Calculated properties

crystal	symmetry	case	theory	remark	N(E) within ~0.4 eV of E$_F$ [states/eV per atom]
ScCoSi	Pnma	[100] axis strained uniaxially by -1.5%	PBEsol	doubtful: the average over energy may be far from the value at the Fermi level itself, and can even change the other way	0.550